Computed values

SrLaPd2 in P4/mmm, No. 123 / r2SCAN+SOC / average DOS within approximately ±0.2 eV of the Fermi level 0.487 states/eV per atom
monoclinic arsenic telluride, +1% biaxial strain in the (001) plane / r2SCAN+D3(BJ) / E_strained − E_unstrained 1.045 meV per atom / half-trace of the in-plane stress tensor (compression negative) 0.570 GPa
BiGaO3 in Pcca, -1.2% uniaxial strain along [001] / PBEsol (remark: without LO-TO splitting) / highest-frequency Γ mode without LO–TO splitting 706 1/cm
K2SrMg2S4 in C2/m, No. 12 / MACE-MPA-0 (machine-learned potential) / E_f -1.50 eV atom⁻¹
WV2 in Fd-3m, No. 227 / PBEsol / average DOS within approximately ±0.2 eV of the Fermi level 0.543 states/eV per atom / Voigt–Reuss–Hill shear modulus 100.4 GPa / Young's modulus (Voigt–Reuss–Hill average) 265.7 GPa / C11 393.4 GPa / C12 179.4 GPa / C44 96.22 GPa
Ba2YZrO6 in C2/m, No. 12, +2.4% biaxial strain in the (001) plane / PBEsol / cell volume per atom 15.9 Å^3/atom
Li2Zn3 in P-3m1, No. 164 / PET-MAD-S 1.6 (machine-learned potential) / E_f 0.04 eV atom⁻¹
In2Ga2BAs5 in I-4m2 / PBEsol / cell volume per atom 22.7 Å^3/atom
Mg3CuGa2Al3 in P-62m, No. 189 / r2SCAN / theoretical electronic band gap 0.00 eV
Ti2Pd2Au2InAl in P-4m2 / HSE06 / average DOS within approximately ±0.2 eV of the Fermi level 0.447 states/eV per atom
ZrPt2S2Te4 in P3m1, No. 156, +2.25% biaxial strain in the (0001) plane / LDA / average DOS within approximately ±0.2 eV of the Fermi level 0.427 states/eV per atom / E_strained − E_unstrained 10.71 meV per atom / half-trace of the in-plane stress tensor (compression negative) 3.382 GPa
Nb2CSi in Pmm2, No. 25 / HSE12+SOC / average DOS within approximately ±0.2 eV of the Fermi level 0.187 states/eV per atom / average Fermi velocity 3.441 10⁵ m/s
AlBN2 in Pm, No. 6, +2.4% biaxial strain in the (100) plane / rev-vdW-DF2 (remark: without LO-TO splitting) / highest-frequency Γ mode without LO–TO splitting 1399 1/cm
BaMgAsBr in P4/nmm, No. 129 / vdW-DF (remark: without LO-TO splitting) / highest-frequency Γ mode without LO–TO splitting 262 1/cm
HgGaAlTe4 in I-4, No. 82 / r2SCAN+D3(BJ) / static k value 12.7
Cd2GeSe4 in I-4, No. 82 / r2SCAN / cell volume per atom 27.1 Å^3/atom